DFT results

Crystal	Symmetry	System	Functional	Remark	Result	experiment
Li2CuO2	Immm, No. 71	-	r2SCAN+U	-	computed minimum vertical gap between the valence and conduction bands 2.35 eV	-
OsIrZnAl2	I4mm	-	DFT-r2SCAN	-	density 12.31 g cm⁻³; energy above the convex hull of competing phases 102 meV atom⁻¹; cohesion energy 5.31 eV/atom; N(E_F) 0.23 per eV per atom	-
brookite TiO2	Pbca, No. 61	-	DFT-r2SCAN	-	density 4.12 g cm⁻³; energy above the convex hull of competing phases -146 meV atom⁻¹; cohesion energy 6.78 eV/atom	density = 4.1 g/cm³ (brookite, mineral specific gravity); TiO2 (rutile, P42/mnm): cohesive energy = 6.63 eV per atom
luzonite-type InGa3N4	-	-	DFT-HSE06	-	mean atomic volume 12.3 Å3/atom	-
K4Hf3Ti9N16	Pm, No. 6	compare: mixture	LDA against the same mixture relaxed again	-	energy above the competing phase assemblage in the local-density approximation 26 meV atom⁻¹	-
BeSnF4	R3, No. 146	scheme: MBD-FI, parts: layers	HSE06 without dispersion (on r2SCAN+rVV10's structures)	-	HSE06 interlayer binding energy without van der Waals correction 60.5 meV Å⁻²	-
InClF2	P-1, No. 2	-	r2SCAN+rVV10	-	G-modulus 11 GPa; Young's modulus (Y) 27 GPa	-
CuGe7V8O32	Cm, No. 8	-	DFT-HSE06	the magnetic order is undecided	total magnetic moment per atom 0.02 Bohr magnetons per atom	-
Hg2Nb2O7	Fd-3m	(331) surface	DFT-r2SCAN	may be polar	surface energy σ 1.02 J/m²	-
NaNbTe2 (0001) surface	P63/mmc, No. 194	-	DFT-r2SCAN	may be polar	surface energy σ 0.75 J/m²	-
Ba10V6O25	P-6, No. 174	-	the study of doping limits (r2SCAN+rVV10, against HSE06's band edges)	-	depth of the n-type pinning level below the bottom of the conduction band 0.75 eV	-
2H-LiTaS2	P63/mmc	-	r2SCAN+rVV10	-	G-modulus 65 GPa; Young's modulus (Y) 158 GPa	-
Li3Mg2Al7Sb4Te8	P1	-	DFT-HSE06	-	computed E_g 1.99 eV	-
Pt21Bi2As6	Fm-3m, No. 225	spin polarisation off	r2SCAN+rVV10	-	mean atomic volume 16.6 Å3/atom	-
Gd2V2O2Se3	P3m1	-	DFT-HSE06	-	computed E_g 2.56 eV	-
RbPa3O8 (0001) surface	R-3m, No. 166	-	r2SCAN+rVV10	-	surface energy σ 0.69 J/m²	-